1. glassy InGaZnO₄, O atom (bonded to 1 Ga and 2 Zn; 3.19 Å from the defect) at interstitial H (charge +1; as a hydroxyl; nearest metals In at 2.6 Å, Ga at 2.7 Å, Zn at 2.7 Å, Zn at 2.8 Å and Ga at 3.0 Å): LAK on r2SCAN geometries (remark: such values missed their lab check; a learned potential made the glass) ¹⁷O C_Q 3.81 MHz